First-principles data

Calculations on neutral Cd on the Te site (site 1 of 5) in MgCd5STe5 (space group P3m1) (36-site supercell) with DFT-HSE06 yield a calculated largest energy gap near the Fermi level of 0.833 eV, a calculated highest occupied to lowest unoccupied eigenvalue gap of 0.000 eV and a largest local magnetic moment (spin contribution) of 0.163 μ_B.
With r2SCAN+D3(BJ), we obtain for PdP2S6 (space group C2) an electron band mass of 0.62 m_e.
With DFT-PBEsol, we obtain for ordered IrIn0.2Al0.8 (space group P4/mmm) a cell volume per atom of 14.0 Å³ per atom.
Calculations on the (10-10) face of Hf2ZnC (space group P63/mmc) (film 5.6 angstroms in thickness) with DFT-r2SCAN yield a specific surface energy of 2.05 J m⁻².
Calculations on a neutral Rh-on-Ag antisite in Ag2RhCl6 (space group R-3) (36-atom cell, from the pure elements) with MACE-MPA-0 (machine-learned potential) (remark: doubtful: it includes the strain energy of another functional's geometry) yield a formation energy of -0.93 eV.
Calculations on PtPd3Ni4 (space group I4/mmm) with EAM (force field) yield a lowest zone-center optical phonon frequency (negative if imaginary) of 95.01 cm⁻¹.
With DFT-r2SCAN, we obtain for PbSn2HgSe4 (space group P2/m) a DOS within ~0.4 eV of EF of 0.284 states/eV per atom.
Calculations on tetragonal AgGaS2 with revTPSS yield a calculated largest energy gap near the Fermi level of 1.210 eV and a calculated highest occupied to lowest unoccupied eigenvalue gap of 1.210 eV. Measurements on AgGaS2 (I-42d) find a band gap of 2.7 eV (chalcopyrite, 298 K).
With DFT-r2SCAN, we obtain for the (100) face of V2AuS4 (space group Imm2) (film 4.7 angstroms in thickness) a work function Φ of 4.97 eV.
Calculations on ScAu4Zn3 (space group P4/mmm) with OFR2 yield a DOS within ~0.4 eV of EF of 0.356 states/eV per atom.
With DFT-HSE06, we obtain for BeP2 (space group C2/c) a calculated largest energy gap near the Fermi level of 1.553 eV and a calculated highest occupied to lowest unoccupied eigenvalue gap of 1.553 eV.
With PBEsol+DMFT, we obtain for ordered Cs0.25Li0.75Ta0.75Nb0.25S3 (space group R-3) a largest long-lived d-shell local moment in the paramagnetic state of 0.000 μ_B and a largest instantaneous d-shell moment m_inst of 1.652 μ_B.